DFT results

| compound | system | theory | remark | Arrhenius activation energy of the surface reaction starting from the adsorbed state at 250 °C [eV] | log10 of the rate constant from the adsorbed state in s⁻¹ at 250 °C | log10 k$_r$ (reverse reaction, k$_r$ in s⁻¹) at 250 °C | log10 of the reactive sticking probability at 250 °C |
|---|---|---|---|---|---|---|---|
| amorphous SiO$_2$ with 4.1×10¹⁴ OH/cm² | reaction C4H10O3P* + H2O → BuPO3H2 + OH* at a full inhibitor layer of butylphosphonic acid (bound by BuPO3H2 + OH* → PC4H10O3* + H2O; 3.4 per nm²), surface cell area 1.45 nm², p = 10 Pa | transition-state theory on optB88-vdW//r2SCAN+rVV10 | r2SCAN+rVV10 missed its lab check on layers' densities and losses; one patch of a glass that a learned potential made; the saddle covers only part of the step; the slab has a lower form; the top comes before the co-reactant splits | 1.44 | -1.1 | 3.4 | -9.2 |
| clean Ru(0001) surface | reaction PhCOOH → C7H5O2* + H* (by O-H scission; PhCOOH = benzoic acid), surface cell area 1.01 nm², p = 10 Pa | transition-state theory on optB88-vdW//r2SCAN+rVV10 | r2SCAN+rVV10 missed its lab check on sticking probabilities | 0.34 | 9.6 | 2.5 | 0.0 |